First-principles data

Hf<sub>2</sub>GaO in Cm, no. 8 by DFT (PBEsol) → density of states within about 0.4 eV of the Fermi energy 0.621 states/eV per atom
ScHf3Ti2 in Amm2 by r²SCAN+SOC → density of states within about 0.4 eV of the Fermi energy 0.905 states/eV per atom, mixing energy relative to ScTi<sub>5</sub> and ScHf<sub>5</sub> in the P-62m structure 27.31 meV/atom
Pd<sub>2</sub>CuIn in I4/mmm, no. 139 by WC → density of states within about 0.4 eV of the Fermi energy 0.275 states/eV per atom
ZrCuSn in P-6m2, no. 187 by WC → density of states within about 0.4 eV of the Fermi energy 0.449 states/eV per atom
Co4HfNbSi4 in Cmmm by r²SCAN+rVV10 → density of states within about 0.4 eV of the Fermi energy 0.472 states/eV per atom
Ga<sub>3</sub>PNSb in Cm, no. 8 by r2SCAN meta-GGA → density of states within about 0.4 eV of the Fermi energy 0.128 states/eV per atom, frequency of the highest optical mode at Γ in the computed cell 559.3 1/cm
SrCaIr<sub>2</sub>Fe<sub>2</sub>Ge<sub>4</sub> in C222, no. 21 by DFT-LDA → density of states within about 0.4 eV of the Fermi energy 0.794 states/eV per atom, spin polarization around the Fermi energy -45.09 %, largest local spin magnetic moment μ<sub>spin</sub> 1.092 μB
Nb4Si3GeS4 in I-42m by SCAN → density of states within about 0.4 eV of the Fermi energy 0.432 states/eV per atom